| Formula | Space group | Method | Remark | Volume [Å³/atom] |
|---|---|---|---|---|
| MgCdZn₄Se₆ | P3m1 | HSE06 | - | 25 |
| Zr₆FeCu₅ | Immm | PET-OMat-S (machine-learned potential) | - | 17 |
| GdY₂Zn₆Al₆ | Fmmm | r2SCAN | - | 18 |
| LuFeSi | I4/mmm | HSE06 | doubtful: it relaxed to a cell whose proportions differ from the given one's by over 8% | 18 |